Simulation summary

Compound; Symmetry; Method; ΔE_f [eV per atom]
KBa2VO5; Cc, no. 9; r2SCAN; -2.82
Ca3Ni5In; P-3m1; PBE; -0.20
Mg4PtO6; C2/m; r2SCAN; -2.31
Ba2CuSi; Cmcm, no. 63; r2SCAN; -0.25
CsRb3Zn2O4; Cm, no. 8; PBE; -1.22
calcite LuBO3; R-3c; r2SCAN; -3.32
fangite (Tl3AsS4); -; r²SCAN+rVV10; -0.38
TlAlSe2; I4/mcm, no. 140; HSE06+D3; -0.84
TlSbF8; Cmmm, no. 65; optB86b-vdW; -2.10
BaMgGa2C6; R3m, no. 160; r2SCAN; -0.13
Li2TiS2; P-3m1, no. 164; r2SCAN; -1.42
Sc3GaO6; R-3, no. 148; PBE0; -3.29
Cs4CdZnO4; P2_12_12, no. 18; r2SCAN; -1.30
CsCo3O6; P-31m; r2SCAN; -1.38
YTaC2; R-3m, no. 166; r2SCAN; -0.63
CsNa2PO4; Cmcm; r2SCAN; -2.33